Computed values

A (101)-oriented surface of In5SnSb3Te [C222_1] was studied in r2SCAN+rVV10, where its surface energy equals 0.52 J m⁻². SrPt3Cu2 [P6/mmm] was studied in PBEsol, where its average surface energy of the equilibrium crystal shape equals 1.637 J m⁻², its surface area fraction of the dominant form on the equilibrium crystal shape equals 24 %, its flatness of the equilibrium crystal shape equals 1, its elongation of the crystal's equilibrium form equals 1.14, its Wulff shape sphericity Ψ equals 0.97 and its 5 nm particle formation energy equals -0.277 eV/atom. A (010)-oriented surface of Sm2MnTiO6 [P2_1/c] was studied in r2SCAN+U+rVV10 (remark: 4f levels left out), where its electron affinity at the semilocal level equals 2.77 eV and its depth of the valence band maximum below the vacuum level in semilocal DFT equals 4.84 eV. ZrVO4 [P2/c] was studied in r2SCANh, where its theoretical bandgap energy equals 2.14 eV.